amorphous SiOₓ with x = 1.75 (modelled as Si40O70), reaction Si-Si + HF → Si-F + H-Si of one molecule with one Si-Si bond, at one 2.32 Å bond picked as typical, with the attacked Si bonded to 3 O and 1 Si, and the leaving Si to 3 O and 1 Si at angles of 104°, 114° and 115° to the bond by transition-state theory on r2SCAN+rVV10 (remark: not checked against measurements; the glass is a bond-switching model; other bonds change too; may be several orders of magnitude too high; no tunnelling or back reaction) => intrinsic rate constant at 25 °C with the molecule in place at the bond (log10 of the value in s⁻¹) -16.0, log10 of the number of reactions per bond per second at 25 °C when equilibrated with the gas at 1 bar -16.0